DFT results

molybdenum telluride MoTe$_{2}$, sheet | HSE06@PBE | computed VBM–CBM gap: 1.49 eV
TaHf2C3 (space group P-3m1), on the lattice of TaNb2C3 | DFT-LDA | computed VBM–CBM gap: 0.00 eV
GeSi$_{7}$ (space group P$\bar{4}$3m) | DFT (PBE) | computed VBM–CBM gap: 0.42 eV
Sn$_{4}$Ge$_{7}$Si (space group P3m1), +0.75% [0001]/[11$\bar{2}$0] shear strain | r2SCAN meta-GGA | computed VBM–CBM gap: 0.00 eV
scandium aluminum oxide ScAlO$_{3}$ (space group I4/mcm), in the YAlO$_{3}$ lattice | DFT (PBEsol) | computed VBM–CBM gap: 2.42 eV
barium strontium titanium oxide BaSr$_{2}$Ti$_{3}$O$_{9}$ (space group Cmmm) | BLYP | computed VBM–CBM gap: 1.85 eV
Ga$_{2}$In$_{6}$Se$_{5}$S$_{3}$ (space group P3m1), +3% [1$\bar{1}$00] uniaxial strain | HSE06@PBE | computed VBM–CBM gap: 0.85 eV
magnesium cadmium indium oxide MgCdIn$_{4}$O$_{8}$ (space group F$\bar{4}$3m) | HSE06@PBE | computed VBM–CBM gap: 2.72 eV
calcium-ferrite-type Co$_{2}$CaO$_{4}$ | DFT (PBEsol) | computed VBM–CBM gap: 0.38 eV
L10 FePt (space group P4/mmm), -0.5% biaxial strain in the (001) plane | r2SCAN meta-GGA | computed VBM–CBM gap: 0.00 eV
SiS2-type BeCl$_{2}$ | PBEsol+D3(BJ) | computed VBM–CBM gap: 6.51 eV
quartz (SiO$_{2}$) (space group P3$_{1}$21), biaxial ε$_{∥}$ = +3%, (11$\bar{2}$0) plane | DFT (PBE) | computed VBM–CBM gap: 5.48 eV; vs lab value: unstrained SiO2 (quartz, P3121): band gap = 9.0 eV (approximate)
tin zinc oxide SnZn$_{3}$O$_{4}$ (space group Cm) | HSE06@PBE | computed VBM–CBM gap: 1.51 eV
Ga$_{3}$SbTe$_{6}$ (space group R3m) | vdW-DF-cx | computed VBM–CBM gap: 0.00 eV
ruthenium nickel silicide RuNiSi$_{4}$ (space group R$\bar{3}$m), P = 8 GPa | DFT (PBEsol) | computed VBM–CBM gap: 0.00 eV
Al$_{3}$SbAs$_{2}$ (space group P3m1) | GW (G₀W₀@LDA) | computed VBM–CBM gap: 0.99 eV
tin aluminum tantalum oxide Sn$_{2}$AlTaO$_{6}$ (space group P4/mmm) | mBJ | computed VBM–CBM gap: 1.91 eV
magnesium tin oxide MgSnO$_{2}$ (space group P2$_{1}$/m) | HSE06@PBE | computed VBM–CBM gap: 2.59 eV
Si$_{9}$C (space group Imm2), +2.25% [001]/[010] shear strain | DFT (PBEsol) | computed VBM–CBM gap: 0.00 eV
magnesium cadmium tungsten selenide Mg$_{2}$CdWSe$_{6}$ (space group Imm2) | DFT-LDA (remark: doubtful: the gap is so narrow that the bands may be crossed or inverted) | computed VBM–CBM gap: 0.08 eV
beta-Si$_{3}$N$_{4}$, +1% equibiaxial strain in (10$\bar{1}$0), other strain components zero | PBE0@PBE | computed VBM–CBM gap: 6.29 eV; vs lab value: unstrained Si3N4 (γ, spinel, Fd-3m): band gap = 5.05 eV (direct)
TiAlGeN (space group P$\bar{6}$m2) | r2SCAN meta-GGA | computed VBM–CBM gap: 0.00 eV
iron nickel oxide FeNiO$_{2}$ (space group P4/mmm) | DFT (PBEsol) | computed VBM–CBM gap: 0.00 eV
titanium niobium molybdenum sulfide Ti$_{2}$NbMoS$_{8}$ (space group C2/m), biaxial ε$_{∥}$ = +0.5%, (100) plane | DFT (PBEsol) | computed VBM–CBM gap: 0.00 eV
GaScBN3 (space group Amm2) | HSE06 hybrid DFT | computed VBM–CBM gap: 1.82 eV
barium lanthanum silver selenide Ba$_{2}$LaAg$_{5}$Se$_{6}$ (space group C2/m), in the Ba$_{2}$LaAg$_{5}$S$_{6}$ lattice | HSE06@PBE | computed VBM–CBM gap: 1.80 eV
strontium tin oxide SrSnO$_{3}$ (space group R$\bar{3}$), -2% [0001] uniaxial strain | DFT (PBEsol) | computed VBM–CBM gap: 2.82 eV; vs lab value: unstrained SrSnO3 (perovskite, Pnma): optical gap = 4.06 eV
SnGeSeTe (space group P4mm), +3% [100] uniaxial strain | PBE0 (remark: doubtful: the step to a band edge, which was taken from another method's bands, may not hold here) | computed VBM–CBM gap: 0.49 eV
magnesium zinc oxide MgZnO$_{2}$ (space group Pmn2$_{1}$) | HSE06@PBE | computed VBM–CBM gap: 3.65 eV; vs lab value: Mg0.5Zn0.5O (alloy): band gap = 4.5 eV (film, metastable solid solution)
AlPO$_{4}$ tridymite (space group P6$_{3}$mc), biaxial ε$_{∥}$ = -1.2%, (0001) plane | HSE06@PBE | computed VBM–CBM gap: 7.07 eV; vs lab value: unstrained AlPO4 (phase not stated): optical gap = 8.1 eV
AlB2Sb3 (space group P-6m2) | DFT-LDA | computed VBM–CBM gap: 0.00 eV
Bi$_{2}$TeSe (space group P3m1), -4.5% [1$\bar{1}$00] uniaxial strain | DFT-LDA | computed VBM–CBM gap: 0.00 eV